First-principles data

| compound | space group | case | theory | remark | result |
|---|---|---|---|---|---|
| amorphous phase of In-Ga-Zn-O with 2:1:2 cation stoichiometry | - | O atom (bonded to 1 In and 2 Ga; 3.24 Å from the defect) at an O vacancy (charge +2; the missing O was bonded to 2 In, 1 Ga and 1 Zn; nearest metals Ga at 1.6 Å, Zn at 1.9 Å, In at 2.5 Å, In at 2.7 Å and In at 3.3 Å) | HSE06 on r2SCAN geometries | such values missed their lab check; a learned potential made the glass; includes a lasting rearrangement of the glass | C_Q (e²qQ/h) of ¹⁷O 6.23 MHz |
| SnS2 (stannic sulfide) | P-3m1 | 1T phase, [0001] uniaxial tensile loading, remaining stresses relaxed to zero | rev-vdW-DF2 | - | true stress at 1% tensile strain 0.24 GPa; true stress at 2.5% tensile strain 0.55 GPa; true stress at 5% tensile strain 0.90 GPa; true stress at 7.5% tensile strain 1.16 GPa; true stress at 8.8% tensile strain 1.24 GPa; true stress at 10% tensile strain 1.27 GPa |
| baddeleyite-type hafnium dioxide | - | defect pair of Al at the Hf position and an interstitial Cu atom, charge +3, spin 1/2, about C1 symmetry, nucleus: O with 3 Hf at 2.05 to 2.14 Å, 2.53 Å from the atom with the most spin | HSE06 | - | ¹⁷O principal hyperfine coupling constant (smallest in magnitude) 0.52 MHz; intermediate-magnitude principal value of the ¹⁷O hyperfine tensor 1.02 MHz; oxygen-17 hyperfine interaction tensor eigenvalue farthest from zero -60.3 MHz; core-polarization contribution to the ¹⁷O isotropic hyperfine coupling constant 17.2 MHz |
| HCOOH* → HCOO* + H* on Rh(211) precovered with 1.7 hfac nm⁻² | - | 1.78 nm² cell, hfac: hexafluoroacetylacetonate | harmonic transition-state theory on optB88-vdW//rev-vdW-DF2 | the same calculation in rev-vdW-DF2 missed its lab check on clean surfaces' barriers; the layer has a lower arrangement that the search missed; the search may have missed a lower arrangement of the layer; any barrier to entering the layer is left out | log10 of the reactive sticking probability at 300 °C, assuming no blocking by the layer 0.0 |
| one additional N atom incorporated in an amorphous Ta50Si20N30 matrix | - | averaged over cells | r2SCAN | not checked against measurements; exchange with the host's own atoms wasn't searched, and may be easier; a learned potential made the glass | zero-point correction to the activation energy of permeation from N2 gas 0.00 eV |
| bare (10-10) β-Si3N4 | - | Si atom (in Cl2Si; bonded to 2 Cl, and to 2 N of the surface) of reacted SiCl4 (split into Cl2Si (on N) and 2 × Cl (on Si)), surface concentration Γ = 0.76 nm⁻² | HSE06 ΔSCF on r2SCAN+rVV10 geometries | its lab check passed, but had no case like this; other products may be lower | BE(Si 2p3/2) relative to E_vac of the surface prior to adsorption (single-line experimental calibration) 108.59 eV; Si 2p3/2 BE shift from the substrate signal 1.16 eV |
| CCHCHO* dissociation to CHCHC* + O* at the (111) surface of platinum | - | - | optB88-vdW//rev-vdW-DF2 | not checked against measurements | reaction energy for separately adsorbed reactants and products 0.93 eV |
| clean m-ZrO2(-111) | - | Cl atom (bonded to B, and to Zr of the surface; one of 2 alike) of intact adsorbed BCl3, surface concentration Γ = 0.75 nm⁻² | PBEsol ΔSCF on r2SCAN+rVV10 geometries | not checked against measurements | chemical shift ΔE_b of the chlorine 2p3/2 binding energy relative to chlorine bonded to boron in BCl3 vapour -2.85 eV |